* amorphous InGaZnO4 (cooled at 3 K/ps), O atom (bonded to 1 In and 2 Ga; 2.59 Å from the defect) at an O vacancy holding one H (charge -1; as H on metal; the missing O was bonded to 2 Ga and 2 Zn; nearest metals Zn at 1.3 Å, Zn at 1.6 Å, Ga at 2.3 Å, In at 2.8 Å and Ga at 3.2 Å): r2SCAN (remark: such values missed their lab check; a learned potential made the glass; it may ionize in a larger cell; metals trap two of the electrons, and in HSE06 such forms are almost never as stable as charge +1) ¹⁷O QCC (C_Q) 4.94 MHz, EFG asymmetry parameter η 0.48